Computed values

When a Mn-on-Cd substitution (site 2 of 6) in Cd₈S₇Se [Pmm2] (sublattice concentration 1/16) is calculated with GGA-PBEsol, the net spin moment of the cell is 5 μB and the largest spin moment on one atom is 4.138 μB.
We ran HSE on Al₃Ga₂In₂Sb₇ [Imm2] and found that its computed widest gap near the Fermi level is 1.141 eV and its computed gap between filled and empty levels is 1.141 eV.
When Sc4Si2TeSe [P2/m] is calculated with r2SCAN+SOC (remark: doubtful: it includes the strain energy of another functional's geometry), the energy of mixing from Sc2SiTe and Sc2SiSe in the R-3m structure is 17.10 meV/atom.
When CaCrLa₂O₆ [R-3] is calculated with PBEsol+DMFT, the largest lasting moment of a d shell in the paramagnet is 1.950 μB and the largest instantaneous moment of a d shell is 2.284 μB.
When BaBiO₆Rh [P312] is calculated with SCAN0, the computed gap between filled and empty levels is 2.228 eV and the largest spin moment on one atom is 1.170 μB.
We ran r2SCAN+rVV10 on the (110) surface of Cu₇Ni₃ [C2/m] (10.2 Å thick film) and found that its computed band gap is 0.00 eV.
We ran r2SCAN+D3(BJ)-ATM on a neutral N vacancy (site 1 of 4) in AlN₈ScY₆ [P2/m] (32-atom cell, chemical potentials of the pure elements) and found that its formation energy is 3.34 eV.
When a neutral Ga vacancy (site 3 of 5) in InGa5AlSb7 [Cm] (42-atom cell) is calculated with LDA (remark: doubtful: the moment doesn't fit the electron count, so bands are partly filled on this k-mesh), the net spin moment of the cell is 0.664 μB and the largest spin moment on one atom is 0.136 μB.
When a Cd-on-Hg substitution in silver tetraiodomercurate (Ag₂HgI₄) [I-42m] (sublattice concentration 1/8) is calculated with HSE, the lattice constant a is 6.609 Å, the lattice constant c is 12.81 Å, the mean distance from the doped site to its 4 nearest neighbours is 2.819 Å and the change in volume per atom is 0.098 %.
We ran BLYP on the (100) surface of CoRhSi₂Sr [I-4m2] (4.0 Å thick film) and found that its work function is 2.98 eV.
When Ag₆Li₃Zn₅ [Amm2] is calculated with GGA-PBEsol (remark: doubtful: it relaxed to a cell whose proportions differ from the given one's by over 8%), the volume is 14.8 Å³/atom.
We ran GGA-PBEsol on In substituting for Ga in V6CrGa [Pm-3] (1 in 4) and found that its substitution energy is 1.54 eV.
We ran optPBE-vdW on a Pt-on-Ta substitution (site 1 of 3) in pentatantalum trisilicide (Ta₅Si₃) [Fmmm] (sublattice concentration 1/20) and found that its density of states within about 0.4 eV of the Fermi level is 0.415 states/eV per atom.
When Co₃TaTi₂ [Imma] is calculated with EAM (force field), the lowest optical phonon at the zone centre (negative if imaginary) is 89.46 cm⁻¹.
When keutschite (AgAsCu₂S₄) is calculated with GGA-PBEsol, the computed gap between filled and empty levels is 0.041 eV.
When a Ge-on-Sn substitution (site 2 of 2) in O₂Sn₃Sr₉ [P-3m1] (sublattice concentration 1/6) is calculated with HSE (remark: doubtful: it includes the strain energy of another functional's geometry), the substitution energy is 0.72 eV.
When the (001) surface of AgAl [P21/m] (6.6 Å film) is calculated with r²SCAN (remark: doubtful), the density of states within about 0.2 eV of the Fermi level is 0.235 states/eV per atom.
We ran r2SCAN+D3(BJ)-ATM on a Ge-on-Bi substitution in AsAu₂BiCs₄ [Amm2] (sublattice concentration 1/4) (remark: doubtful: it includes the strain energy of another functional's geometry) and found that its substitution energy is 1.09 eV.
We ran r2SCAN+SOC on the (010) surface of Al₅Ru₆W [Cmmm] (19.0 Å thick film) and found that its density of states within about 0.2 eV of the Fermi level is 0.526 states/eV per atom.
We ran optPBE-vdW on the (110) surface of La2OSe2 [Cmc21] (8.0 Å film) (remark: doubtful: it includes the strain energy of another functional's geometry) and found that its surface energy is 0.93 J/m2.
We ran LDA on the (11-20) surface of Ca3SeC3 [P-6m2] (6.1 Å film) and found that its ionization energy is 3.44 eV.
When HfCo2P2 [P-3m1] is calculated with PET-OMat-S (machine-learned potential), the shear modulus (Hill average) is 75.88 GPa, the Young's modulus (Hill average) is 199.2 GPa, the elastic constant C11 is 260.8 GPa, the elastic constant C12 is 129.1 GPa, the elastic constant C13 is 135.8 GPa and the elastic constant C33 is 271.6 GPa.
We ran r²SCAN on Mn₂PdPt₉ [P4/mmm] and found that its lattice constant a is 3.915 Å and its lattice constant c is 11.77 Å.
When Al2SiSe [I-42d] is calculated with PET-OMAD-S+D3(BJ) (machine-learned potential), the shear modulus (Hill average) is 31.17 GPa, the Young's modulus (Hill average) is 80.56 GPa, the elastic constant C11 is 90.16 GPa, the elastic constant C12 is 53.88 GPa, the elastic constant C13 is 49.12 GPa and the elastic constant C33 is 96.61 GPa.
We ran PET-OMat-S (machine-learned potential) on Au substituting for Co in Ta2Co [I4/mcm] (1 in 8) and found that its substitution energy is 0.99 eV.
When Co₂Ga₂Y [P4/nmm] is calculated with MACE-MPA-0 (machine-learned potential), the lowest optical phonon at the zone centre (negative if imaginary) is 51.86 cm⁻¹.
We ran GGA-PBEsol on the (010) surface of As₄Ga₄InP [Imm2] (6.0 Å thick film) and found that its ionization energy is 4.92 eV.
When the (100) surface of HgMg₂S₄Zn [I-42m] (5.7 Å thick film) is calculated with HSE, the mean distance to the nearest neighbour is 2.302 Å, the distance between the film's outermost nuclei is 6.787 Å and the shortest distance between two atoms is 2.143 Å.
We ran GGA-PBEsol on the (110) surface of MgNiSc₂ [P4/mmm] (4.5 Å thick film) and found that its density of states within about 0.2 eV of the Fermi level is 1.021 states/eV per atom.
We ran r²SCAN on a neutral Br vacancy in BrEuI [Pnma] (simulation box of 24 atoms) and found that its net spin moment of the cell is 57 μB and its largest spin moment on one atom is 6.656 μB.
We ran GGA-PBEsol on CsCrVCl6 [P312] and found that its mean electron effective mass is 3.67 m_e.
We ran GGA-PBEsol on Al₃AsSb₂ [I-4m2] (remark: without LO-TO splitting) and found that its highest zone-center phonon frequency is 349 cm-1.